Computed values

SrPd3As2 [C2/m]
functional: r²SCAN
unscreened plasma energy of free electrons: 3.09 eV
least unscreened plasma energy over polarisations: 2.55 eV
lowest plasmon: 13.89 eV
plasmonic quality −ε1/ε2 at 633 nm: 0.28
sunlight absorbed by an opaque piece: 43 %
daylight through a 10 nm film: 42 %

Y2Rh5B2Sb [P4/mbm]
functional: r²SCAN
unscreened plasma energy of free electrons: 3.62 eV
least unscreened plasma energy over polarisations: 1.93 eV
lowest plasmon: 12.84 eV
sunlight absorbed by an opaque piece: 47 %
daylight through a 10 nm film: 26 %
width of hyperbolic range: 0.00 eV